{"compound": "Pd2Cu", "space_group": "I4/mmm", "method": "r2SCAN", "intraband plasma frequency [eV]": 6.26, "square root of the mean-square Fermi velocity [×10⁵ m/s]": 4.66, "ρ0 × λ [×10⁻¹⁶ Ω m²]": 7.73, "lowest free-carrier plasma energy [eV]": 5.70, "maximum plasma energy ħω_p [eV]": 6.53, "product of bulk resistivity and mean free path (ρ0λ) along the optimal axis [×10⁻¹⁶ Ω m²]": 6.86}
{"compound": "Zr3Au4Zn2", "space_group": "C2/m", "method": "r2SCAN", "intraband plasma frequency [eV]": 3.78, "square root of the mean-square Fermi velocity [×10⁵ m/s]": 5.37, "ρ0 × λ [×10⁻¹⁶ Ω m²]": 20.2, "lowest free-carrier plasma energy [eV]": 3.22, "maximum plasma energy ħω_p [eV]": 4.53, "product of bulk resistivity and mean free path (ρ0λ) along the optimal axis [×10⁻¹⁶ Ω m²]": 14.2}
{"compound": "SmCo4B4", "space_group": "P42/n", "method": "r2SCAN", "intraband plasma frequency [eV]": 1.43, "square root of the mean-square Fermi velocity [×10⁵ m/s]": 1.44, "ρ0 × λ [×10⁻¹⁶ Ω m²]": 38.1, "lowest free-carrier plasma energy [eV]": 1.13, "maximum plasma energy ħω_p [eV]": 1.90, "product of bulk resistivity and mean free path (ρ0λ) along the optimal axis [×10⁻¹⁶ Ω m²]": 25.6}
{"compound": "NbCo10B3", "space_group": "Fm-3m", "method": "r2SCAN", "intraband plasma frequency [eV]": 2.46, "square root of the mean-square Fermi velocity [×10⁵ m/s]": 2.77, "ρ0 × λ [×10⁻¹⁶ Ω m²]": 24.9, "transport spin polarisation [%]": 23}
{"compound": "Sc2CrMn3", "space_group": "C2", "method": "r2SCAN", "intraband plasma frequency [eV]": 1.27, "square root of the mean-square Fermi velocity [×10⁵ m/s]": 1.16, "ρ0 × λ [×10⁻¹⁶ Ω m²]": 38.8, "lowest free-carrier plasma energy [eV]": 1.14, "maximum plasma energy ħω_p [eV]": 1.35, "product of bulk resistivity and mean free path (ρ0λ) along the optimal axis [×10⁻¹⁶ Ω m²]": 35.2}
{"compound": "VFePdPt", "space_group": "I-4m2", "method": "r2SCAN", "intraband plasma frequency [eV]": 3.84, "square root of the mean-square Fermi velocity [×10⁵ m/s]": 3.62, "ρ0 × λ [×10⁻¹⁶ Ω m²]": 14.6, "lowest free-carrier plasma energy [eV]": 3.58, "maximum plasma energy ħω_p [eV]": 4.30, "product of bulk resistivity and mean free path (ρ0λ) along the optimal axis [×10⁻¹⁶ Ω m²]": 12.4}
{"compound": "PtSnSb", "space_group": "P2/m", "method": "r2SCAN", "intraband plasma frequency [eV]": 4.84, "square root of the mean-square Fermi velocity [×10⁵ m/s]": 6.83, "ρ0 × λ [×10⁻¹⁶ Ω m²]": 15.6, "lowest free-carrier plasma energy [eV]": 4.24, "maximum plasma energy ħω_p [eV]": 5.47, "product of bulk resistivity and mean free path (ρ0λ) along the optimal axis [×10⁻¹⁶ Ω m²]": 13.0}
{"compound": "Tl2Mn3Te6", "space_group": "C2/m", "method": "r²SCAN+rVV10", "intraband plasma frequency [eV]": 2.84, "square root of the mean-square Fermi velocity [×10⁵ m/s]": 4.82, "ρ0 × λ [×10⁻¹⁶ Ω m²]": 31.5, "lowest free-carrier plasma energy [eV]": 2.61, "maximum plasma energy ħω_p [eV]": 3.06, "product of bulk resistivity and mean free path (ρ0λ) along the optimal axis [×10⁻¹⁶ Ω m²]": 28.3}
{"compound": "Fe3InSnS2", "space_group": "R-3m", "method": "r2SCAN", "intraband plasma frequency [eV]": 3.10, "square root of the mean-square Fermi velocity [×10⁵ m/s]": 4.49, "ρ0 × λ [×10⁻¹⁶ Ω m²]": 29.2, "lowest free-carrier plasma energy [eV]": 1.93, "maximum plasma energy ħω_p [eV]": 3.55, "product of bulk resistivity and mean free path (ρ0λ) along the optimal axis [×10⁻¹⁶ Ω m²]": 23.0}
{"compound": "AcHI", "space_group": "R-3m", "method": "r²SCAN+rVV10", "intraband plasma frequency [eV]": 1.17, "square root of the mean-square Fermi velocity [×10⁵ m/s]": 3.21, "ρ0 × λ [×10⁻¹⁶ Ω m²]": 151, "lowest free-carrier plasma energy [eV]": 0.29, "maximum plasma energy ħω_p [eV]": 1.42, "product of bulk resistivity and mean free path (ρ0λ) along the optimal axis [×10⁻¹⁶ Ω m²]": 107}
{"compound": "Nb2Rh2In", "space_group": "P4/mbm", "method": "r2SCAN", "intraband plasma frequency [eV]": 3.69, "square root of the mean-square Fermi velocity [×10⁵ m/s]": 3.93, "ρ0 × λ [×10⁻¹⁶ Ω m²]": 15.1, "lowest free-carrier plasma energy [eV]": 3.58, "maximum plasma energy ħω_p [eV]": 3.92, "product of bulk resistivity and mean free path (ρ0λ) along the optimal axis [×10⁻¹⁶ Ω m²]": 12.9}
{"compound": "La8SnAs5", "space_group": "I-4", "method": "r²SCAN+rVV10", "intraband plasma frequency [eV]": 1.75, "square root of the mean-square Fermi velocity [×10⁵ m/s]": 2.04, "ρ0 × λ [×10⁻¹⁶ Ω m²]": 34.7, "lowest free-carrier plasma energy [eV]": 1.59, "maximum plasma energy ħω_p [eV]": 1.83, "product of bulk resistivity and mean free path (ρ0λ) along the optimal axis [×10⁻¹⁶ Ω m²]": 31.6}
{"compound": "Au6GeBi2", "space_group": "P-3m1", "method": "r2SCAN", "intraband plasma frequency [eV]": 5.35, "square root of the mean-square Fermi velocity [×10⁵ m/s]": 8.34, "ρ0 × λ [×10⁻¹⁶ Ω m²]": 14.9, "lowest free-carrier plasma energy [eV]": 5.27, "maximum plasma energy ħω_p [eV]": 5.49, "product of bulk resistivity and mean free path (ρ0λ) along the optimal axis [×10⁻¹⁶ Ω m²]": 14.9}
{"compound": "SrAu7In2Si2", "space_group": "C2/m", "method": "r2SCAN", "intraband plasma frequency [eV]": 4.37, "square root of the mean-square Fermi velocity [×10⁵ m/s]": 6.57, "ρ0 × λ [×10⁻¹⁶ Ω m²]": 18.3, "lowest free-carrier plasma energy [eV]": 3.47, "maximum plasma energy ħω_p [eV]": 5.26, "product of bulk resistivity and mean free path (ρ0λ) along the optimal axis [×10⁻¹⁶ Ω m²]": 13.5}
{"compound": "V4AuZnC2", "space_group": "P-6m2", "method": "r2SCAN", "intraband plasma frequency [eV]": 2.92, "square root of the mean-square Fermi velocity [×10⁵ m/s]": 2.98, "ρ0 × λ [×10⁻¹⁶ Ω m²]": 18.5, "lowest free-carrier plasma energy [eV]": 2.80, "maximum plasma energy ħω_p [eV]": 2.98, "product of bulk resistivity and mean free path (ρ0λ) along the optimal axis [×10⁻¹⁶ Ω m²]": 16.8}
{"compound": "Zr6NiZn5", "space_group": "Immm", "method": "r2SCAN", "intraband plasma frequency [eV]": 1.85, "square root of the mean-square Fermi velocity [×10⁵ m/s]": 2.79, "ρ0 × λ [×10⁻¹⁶ Ω m²]": 43.0, "lowest free-carrier plasma energy [eV]": 1.73, "maximum plasma energy ħω_p [eV]": 1.92, "product of bulk resistivity and mean free path (ρ0λ) along the optimal axis [×10⁻¹⁶ Ω m²]": 39.2}